Simulation summary

r2SCAN run on orthorhombic ordered NiGe₀.₅Si₀.₅(010) surface [Pmc2₁], t_film = 11.3 Å finished: average DOS within approximately ±0.2 eV of the Fermi level = 0.463 states/eV per atom
r2SCAN run on TaAu₂Cu, (110) thin film, ~8 Å thick, outermost Au replaced by Pd (remark: doubtful) finished: average DOS within approximately ±0.2 eV of the Fermi level = 0.675 states/eV per atom
PET-OMat-S (machine-learned potential) run on cubic HfIr₂Zn(110) surface [Fm-3m], t_film = 8.8 Å finished: E_surf = 1.90 J/m^2
HSE06 run on Hf2GaN [R-3m], Pb substituting for Hf, 1 in 14 finished: average DOS within approximately ±0.4 eV of the Fermi level = 0.293 states/eV per atom
r2SCAN+rVV10 run on monoclinic Zr₂IrP [P2₁/m] (remark: doubtful: it includes the strain energy of another functional's geometry) finished: E_f = -1.22 eV/atom
PET-OMat-S (machine-learned potential) run on triclinic VHf₄TaC₆ [P1], neutral Va_Hf (site 2 of 4), 36-atom host supercell, chemical potentials taken from the elemental phases finished: E_form = 7.00 eV
rMS-RPBEl run on NbRh₅, (100) thin film, ~8 Å thick, outermost Nb replaced by Mo finished: calculated E_gap = 0.00 eV
r2SCAN+D3(BJ) run on monoclinic Pd₂GeO₆ [C2/m], freestanding sheet, 1 monolayer finished: cleaving energy = 0.39 J/m^2
r2SCAN run on rhombohedral CoNiCu₂(11-20) surface [R3m], t_film = 3.7 Å finished: average DOS within approximately ±0.2 eV of the Fermi level = 0.553 states/eV per atom, spin polarization near the Fermi level = -44.82 %, maximum spin magnetic moment on a single atom = 2.089 μ_B
vdW-DF2 run on monoclinic Zr₄InN [P2/m] (remark: doubtful: the average over energy may be far from the value at the Fermi level itself, and can even change the other way) finished: average DOS within approximately ±0.4 eV of the Fermi level = 0.766 states/eV per atom
r2SCAN+rVV10 run on IrNi3Se8 [P-3m1], sheet, 1 layer finished: workfunction = 5.51 eV
PBEsol run on RbScS2, (11-20) film, about 10 Å thick finished: calculated direct band gap = 1.590 eV
r2SCAN+D3(BJ)-ATM run on hexagonal CaMgCu(10-10) surface [P-62m], t_film = 13.0 Å finished: E_surf = 0.98 J/m^2
MS-B86bl run on hexagonal HfZrNbN₃ [P-6m2], W_Hf, on 1 of 8 sublattice sites (remark: doubtful: it includes the strain energy of another functional's geometry) finished: energy of substitution = 3.54 eV
HISS run on stannite copper cadmium tin selenide (remark: doubtful) finished: calculated largest energy gap near the Fermi level = 1.001 eV [experimental value: band gap = 0.9 eV]
HSE06 run on monoclinic Pd₂InSb(001) surface [P2₁/c], t_film = 9.2 Å finished: average DOS within approximately ±0.2 eV of the Fermi level = 0.295 states/eV per atom